Calculated properties

r²SCAN+rVV10 gives SrBiS3 (space group P212121) an atomic volume of 25.0 A^3/atom. r²SCAN+rVV10 gives C13H18BrNO2 (space group P2_1, #4) an atomic volume of 9.2 A^3/atom. r2SCAN meta-GGA predicts that copper magnesium scandium selenide (Cu3MgScSe4) (space group P-43m, #215) has an atomic volume of 21.9 A^3/atom. r2SCAN meta-GGA predicts that FeIrZn (space group Cmcm) has an atomic volume of 13.3 A^3/atom. r2SCAN meta-GGA predicts that lithium scandium neptunium sulfide (LiScNpS4) (space group Imma, #74) has an atomic volume of 23.3 A^3/atom. r²SCAN+rVV10 gives intermetallic La2Sn3Bi3 (space group Pmmm, #47) an atomic volume of 29.2 A^3/atom. r²SCAN+U gives Sr2NiCmO6 (space group Fm-3m, #225) an atomic volume of 13.1 A^3/atom. r²SCAN+rVV10 gives C17H14O6 (space group P-1) an atomic volume of 9.0 A^3/atom.